Computed values

Calculations on niobium diffusion via vacancies in ruthenium aluminide (RuAl) (space group Pm3̄m, #221) (initial configuration Nb on Ru site plus V(Ru), ground-state pair has Nb shifted to the Al site) with optB86b-vdW on r2SCAN geometries (remark: the same calculation in r2SCAN missed its lab check; an upper bound) yield a diffusion activation energy at constant vacancy concentration of 2.14 eV.